| Compound | Symmetry | System | Method | Remark | ΔEf [eV atom⁻¹] | experiment |
|---|---|---|---|---|---|---|
| Sn4Ni2CoAu | #10 | - | PBE | doubtful: it includes the strain energy of another functional's geometry | -0.17 | - |
| AlGa2InO6 | #146 | - | PW91 | doubtful: it includes the strain energy of another functional's geometry | -2.04 | - |
| FeRuCl6 | #146 | free-standing 2D crystal, 1 layer | SevenNet-l3i5 (machine-learned potential) | doubtful: it includes the strain energy of another functional's geometry | -0.67 | - |
| GaIn3Cd2S8 | #5 | - | r2SCAN | - | -0.76 | - |
| Hf4N3 | #139 | - | PBE | - | -1.49 | - |
| Al3Ga3Pt4La2 | #191 | - | PET-MAD-S 1.6 (machine-learned potential) | - | -0.99 | - |
| Sn3VS8 | #164 | free-standing 2D crystal, 1 layer | LDA | doubtful: it includes the strain energy of another functional's geometry | -0.49 | - |
| perovskite MgGeO3 | Pnma | - | r2SCAN | - | -2.30 | MgGeO3 (phase not stated): formation enthalpy -1208.3 kJ/mol (298 K) |
| InLiAg6S4 | #23 | - | PBEsol | - | -0.20 | - |
| Ge2N2O | #9 | - | PBEsol | doubtful | -0.64 | - |
| AlGaSbAs | #160 | - | r²SCAN+D3(BJ) | doubtful: it includes the strain energy of another functional's geometry | -0.34 | - |
| Ag3Li | #139 | - | PBE+D4 | doubtful: it includes the strain energy of another functional's geometry | -0.08 | - |
| NbSeSBr2 | #12 | free-standing 2D crystal, 1 layer | r2SCAN | doubtful: it includes the strain energy of another functional's geometry | -1.03 | - |
| AgSi4 | #69 | - | MACE-MPA-0 (machine-learned potential) | doubtful: it relaxed to a cell whose proportions differ from the given one's by over 8% | 0.31 | - |
| Al2Ga2InScN6 | #8 | - | PBEsol | - | -0.94 | - |
| MoWN | #10 | - | r2SCAN | - | -0.23 | - |
| Bi2Te3 | #166 | free-standing 2D crystal, 1 layer | optB88-vdW | doubtful: it includes the strain energy of another functional's geometry | -0.15 | - |
| CuSnO2 | #99 | - | SevenNet-l3i5 (machine-learned potential) | doubtful: it includes the strain energy of another functional's geometry | -0.85 | - |
| Hf3ScN4 | Pm-3m | - | PET-MAD-S 1.6 (machine-learned potential) | - | -2.04 | - |
| Ga3AsSb2 | #156 | - | PET-OMat-S (machine-learned potential) | - | -0.18 | - |
| AgPS3 | C2/m | - | RPBE | doubtful: it includes the strain energy of another functional's geometry | -0.10 | - |
| Al2ScLaO6 | #44 | - | LDA | doubtful: it includes the strain energy of another functional's geometry | -3.67 | - |
| CdZn3S2Se2 | Cmm2 | - | PET-OMat-S (machine-learned potential) | - | -0.71 | - |
| MoSeTe | #160 | free-standing 2D crystal, 1 layer | LDA | doubtful: it includes the strain energy of another functional's geometry | -0.44 | - |